{"compound": "am-InGaZnO₄", "system": "O atom (bonded to 2 In and 1 Ga; 2.73 Å from the defect) at an O vacancy holding one H (charge -1; as H on metal; the missing O was bonded to 1 In, 2 Ga and 1 Zn; nearest metals Ga at 1.8 Å, Ga at 2.1 Å, In at 2.3 Å, Zn at 2.4 Å and In at 3.7 Å)", "method": "LAK on r²SCAN geometries", "remark": "such values missed their lab check; a learned potential made the glass; metals trap two of the electrons, and in HSE06 such forms are almost never as stable as charge +1", "¹⁷O quadrupolar coupling constant C_Q [MHz]": 4.38}
{"compound": "amorphous phase of In-Ga-Zn-O with 2:1:1 cation stoichiometry", "system": "O atom (bonded to 1 In and 2 Zn; 3.75 Å from the defect) at interstitial H (charge -1; as a hydroxyl; nearest metals In at 2.5 Å, Zn at 2.5 Å, In at 2.6 Å, In at 2.6 Å and Zn at 2.7 Å)", "method": "r²SCAN", "remark": "such values missed their lab check; a learned potential made the glass; metals trap two of the electrons, and in HSE06 such forms are almost never as stable as charge +1", "¹⁷O quadrupolar coupling constant C_Q [MHz]": 3.89, "η_Q": 0.51}
{"compound": "amorphous phase of In-Ga-Zn-O with 3:1:2 cation stoichiometry", "system": "O atom (bonded to 4 In at 2.11 to 2.30 Å), defect-free, quenched sample 5", "method": "r²SCAN", "remark": "such values missed their lab check; a learned potential made the glass", "¹⁷O quadrupolar coupling constant C_Q [MHz]": -2.99, "η_Q": 0.23}